TiTaCr4 (space group F-43m), neutral Cr vacancy, 24-atom cell, from the pure elements / PBEsol / E_f: 3.3 eV
barium aluminum tantalate (space group Fm3̄m), neutral hydrogen interstitial defect, 40-atom cell, from the pure elements / HSE06 (remark: doubtful: it includes the strain energy of another functional's geometry) / E_f: 3.2 eV
Ti₃NbPt₁₂ (space group P4/mmm), neutral titanium monovacancy (site 1 of 2), 32-atom cell, from the pure elements / MACE-MPA-0 (machine-learned potential) / E_f: 3.0 eV
ordered Hf₀.₆Zr₀.₄S₀.₂Se₁.₈ (space group P3m1), neutral selenium monovacancy (site 8 of 9), 45-atom cell, from the pure elements / r2SCAN+D3(BJ) / E_f: 3.8 eV
RbKMg2Bi2 (space group P4mm), neutral Rb vacancy, 24-atom cell, from the pure elements / LDA (remark: doubtful: it includes the strain energy of another functional's geometry) / E_f: 2.0 eV
La₅Rh₂Au (space group Fmmm), neutral gold-on-lanthanum antisite defect (site 1 of 3), 32-atom cell, from the pure elements / PBEsol / E_f: -1.4 eV
Ca2PdIn (space group P4/mmm), neutral Ca vacancy, 32-atom cell, from the pure elements / vdW-DF3-opt2 (remark: doubtful: it includes the strain energy of another functional's geometry) / E_f: 1.5 eV
In5AlAs3Sb3 (space group P3m1), neutral As vacancy (site 2 of 3), 36-atom cell, from the pure elements / r2SCAN / E_f: 2.5 eV
PdNiGe (space group P4/nmm), neutral N interstitial, 24-atom cell, from the pure elements / optB88-vdW (remark: doubtful: it includes the strain energy of another functional's geometry) / E_f: 4.0 eV
Sn₃Ge₈Si (space group Cm), neutral germanium monovacancy (site 8 of 8), 36-atom cell, from the pure elements / r2SCAN+D3(BJ) / E_f: 1.5 eV
Pb7SnSe8 (space group P-1), neutral Sn-on-Se antisite (site 4 of 4), 32-atom cell, from the pure elements / OFR2 (remark: doubtful: it includes the strain energy of another functional's geometry) / E_f: 2.5 eV
ordered In₀.₅Ga₀.₅S₀.₁₂₅Se₀.₈₇₅ (space group P1), neutral gallium monovacancy (site 4 of 4), 32-atom cell, from the pure elements / HSE06+D3(BJ) (remark: doubtful: it includes the strain energy of another functional's geometry) / E_f: 3.0 eV